Computed values

Within DD-PBE0 on HSE06 geometries, Mg_Si–S_O in alpha-quartz silica (charge +1, spin 1/2, about C1 symmetry, nucleus: O with 2 Si at 1.61 to 1.64 Å, 3.01 Å from the atom with the most spin) (remark: this charge is never the stable one) is found to have a ¹⁷O A_iso of -13.7 MHz, a ¹⁷O anisotropic hfi parameter (A∥ − a)/2 of -2.05 MHz, a ¹⁷O NQCC of -5.95 MHz and a Voronoi spin population of the atom of 0.014 electrons.
C_O–Ti_Hf in ferroelectric orthorhombic hafnium oxide (charge +1, spin 1/2, on the O site with 3 Hf at a mean 2.10 Å, about C1 symmetry, nucleus: Hf with 7 O at 2.09 to 2.27 Å, 3.11 Å from the atom with the most spin) was studied in PBEsol on HSE06 geometries (remark: hardly checked against measurements for such a metal; this charge is never the stable one; the electron may be partly the host's own; the isotropic part lacks core polarization), where its Hf-177 isotropic HFCC equals 21.3 MHz and its ¹⁷⁷Hf dipolar HFC A_dip (A∥ = A_iso + 2A_dip) equals 1.71 MHz.
Within r2SCAN+rVV10, Pd_3 adsorbed on pristine rutile TiO2(110) (minimum-energy configuration found, non-reacted with the surface) (remark: this method missed its lab check; depends on the slab's thickness) is found to have a cluster binding energy per atom vs. separated adatoms on the surface (positive = bound) of 0.67 eV, a detachment energy of one atom to an isolated adatom of 1.27 eV and an energy released per atom on forming the adsorbed cluster from free gas-phase atoms (positive if exothermic) of 2.67 eV.
Within r2SCAN+rVV10, Hf(NMe2)4 adsorbed on GaN(0001), with three Cl for every four top Ga atoms (molecular adsorption, coverage 0.95 nm⁻²) (remark: the gap nearly closes, so it's sensitive to the cell and method; the slab has an unscreened polarization field) is found to have a shortest nonbonded Hf···Cl distance between adsorbate Hf and surface Cl of 4.26 angstrom and a largest Δd(Hf-N) on adsorption of 0.024 angstrom.
P_C–O_i in 4H-silicon carbide (4H polytype, charge 0, spin 1/2, on the quasi-cubic site of C, about C1 symmetry, nucleus: C with 4 Si at 1.84 to 1.89 Å, 1.87 Å from the atom with the most spin) was studied in DD-PBE0 on HSE06 geometries (remark: this charge is never the stable one; probably depends on the cell's size; sensitive to the k-mesh; rough, as it's sensitive to the k-mesh), where its ¹³C Fermi contact term a equals 53.7 MHz and its dipolar ¹³C hyperfine coupling constant T (A∥ = a_iso + 2T) equals 0.72 MHz.
a nitrogen adatom on aluminum (100) was studied in r2SCAN+rVV10, where its shortest interatomic distance to Al at the top of the lowest hopping barrier equals 1.86 angstrom, its adatom height at the transition state of the easiest hop, relative to the clean surface's outermost atom equals -0.48 angstrom and its absolute value of the Hirshfeld-projected spin moment on the adatom, easiest-hop TS equals 0.00 μB.
Within PBEsol (partly with r2SCAN force constants) + T-matrix and Boltzmann transport, a Sr_Si center in diamond cubic silicon (No. 227) (charge state +1, 1 unpaired electron, off-center Sr, free-carrier scattering neglected) (remark: the same calculation in r2SCAN missed its lab check on dopants that give free carriers; leaves out scattering by the defect's spin or reorientation; rough, as its spin state depends on the k-points; rough, as an atom is too loosely held to be harmonic; rough, as it relaxed to another structure than r2SCAN's; that move may be an artifact of one k-point; sensitive to a small gap between the defect's levels) is found to have a critical defect concentration for a 10% drop in κ_L at 300 K of 4.6e+17 cm⁻³ and a critical defect concentration for a 50% drop in κ_L at 300 K of 1.5e+19 cm⁻³.
the reaction IrCl3* → IrCl2* + Cl* on Ir(111) precovered with 7.8 Si per nm² (1.03 nm² cell) was studied in optB88-vdW//rev-vdW-DF2 (remark: the same calculation in rev-vdW-DF2 missed its lab check on clean surfaces' barriers; the surface itself rearranges), where its energy of the activated complex relative to the reactant in the gas phase equals -4.87 eV.
substitutional H at a top-layer Si site of Co/Si-terminated CoSi2(110) (vacancy formation included, H at the side of the vacancy) was studied in r2SCAN+rVV10 on rescaled rev-vdW-DF2 geometries (remark: the same calculation in rev-vdW-DF2 missed its lab check on pure metals; metastable, as the impurity lies lower away from the site), where its energy to substitute H for Si, with H from ½ H2(g) and Si returned to Si(s) equals 1.26 eV and its seg. energy (ref. like site at depth 3.8 Å, negative favors this site) equals -0.94 eV.
A P_i center in zinc-blende gallium phosphide (total magnetic moment 1 μB for q = 0 and 0 μB for q = -1) was studied in r2SCAN (remark: such values missed their lab check), where its E_rel (q = 0, from the q = -1 geometry) equals 0.26 eV, its Huang–Rhys factor S for relaxation in charge state 0 from the geometry of charge state -1 equals 21, its effective mode energy in charge state 0, one-dimensional 0/-1 configuration coordinate equals 12 meV, its E_rel (q = -1, from the q = 0 geometry) equals 0.27 eV, its Huang–Rhys factor S for relaxation in charge state -1 from the geometry of charge state 0 equals 16 and its effective mode energy in charge state -1, one-dimensional 0/-1 configuration coordinate equals 16 meV.
the transformation of HF plus SiF(OH)(GeH3)2 into SiF2(OH)(GeH3) plus GeH4 under aqueous conditions (undissociated solutes at 1 mol L⁻¹ in pure water, no explicit solvent molecules) was studied in r2SCAN-D4/SMD//B3LYP-D4 (remark: checked against only a few measurements; the continuum hydrates HF too weakly), where its Δ_rG(25 °C) equals -140.6 kJ mol⁻¹.
Within rev-vdW-DF2, the reaction SiHN(C(CH3)(NCH3))(CH3)* → Me-amd* + SiH* on Ni/Si-terminated NiSi(010) (axes b < a < c) (Me-amd: N,N'-dimethylacetamidinate) is found to have a N–Si distance in the transition state, breaking bond of 2.62 angstrom, a magnitude of the TS imaginary frequency with the slab atoms held fixed of 120 cm-1, a net atomic Bader charges summed over the adsorbate in the transition state of -1.32 e and a ZPE correction to E_a,fwd of -0.06 eV.